First-principles data

We ran HSE on FePSe (space group P2₁/c) (uniaxially strained by +1.5% along [001], zero transverse strain) and found that its theoretical minimum direct band gap is 1.324 eV, its reciprocal of the direction-averaged inverse hole effective mass is 1.213 m0, its ΔE vs. the undeformed cell is 3.587 meV per atom and its uniaxial normal stress (compression negative) is 5.493 GPa.
We ran PBEsol+D3(BJ) on In₆GaAlN₈ (space group P3m1) ((0001)-plane biaxial strain: +1.2%) and found that its theoretical minimum direct band gap is 0.381 eV.
When ZrPtS₄ (space group P2/m) (uniaxially strained by +1% along [001], zero transverse strain) is calculated with GW (G₀W₀@HSE06), the theoretical minimum direct band gap is 2.169 eV.
When Te₄As₃PSe₂ (space group Cm) (in the Te₄As₃PS₂ lattice) is calculated with HSE06+D3(BJ), the theoretical minimum direct band gap is 0.594 eV.
When Mg3TeSe2 (space group Immm) is calculated with DD-RSH-CAM, the theoretical minimum direct band gap is 1.640 eV and the median optical transition energy is 6.009 eV.
We ran TPSSh on Al₇Sb₅As₂ (space group R3m) ((0001)-plane biaxial strain: +1%) and found that its theoretical minimum direct band gap is 1.168 eV.
When C2Cl4N3As (space group Cmcm) (on the lattice of C2Cl4N3P) is calculated with TASK, the theoretical minimum direct band gap is 3.806 eV.
When LaFCl₂ (space group R3m) (uniaxially strained by +1.5% along [11̄00], zero transverse strain) is calculated with B3LYP, the theoretical minimum direct band gap is 6.460 eV.
We ran HSE on Sr₃Cu₂Zn₂As₄ (space group P3̄m1) and found that its theoretical minimum direct band gap is 0.565 eV.
When BaSr₂CaS₄ (space group Cmmm) ((001)-plane biaxial strain: -2%) is calculated with PBE0, the theoretical minimum direct band gap is 3.876 eV.
We ran r²SCAN+D3(BJ) on C₆H₁₁NSe₅ (space group P1) (at 4 GPa) and found that its theoretical minimum direct band gap is 1.419 eV.
We ran GGA-PBEsol on ScBiS₃ (space group R3c) and found that its theoretical minimum direct band gap is 1.550 eV.
We ran r²SCAN+rVV10 on C24Cl16N2 (space group P21/c) and found that its theoretical minimum direct band gap is 1.528 eV.
When C₃H₁₂AlN (space group R3m) (in the C₃H₁₂GaN lattice) is calculated with PBEsol+D3(BJ), the theoretical minimum direct band gap is 5.333 eV.
We ran r²SCANh on AuAsS₄ (space group C2/c) and found that its theoretical minimum direct band gap is 1.698 eV.
We ran WC on Cu₄ZrS₄ (space group I4̄2m) and found that its theoretical minimum direct band gap is 1.528 eV.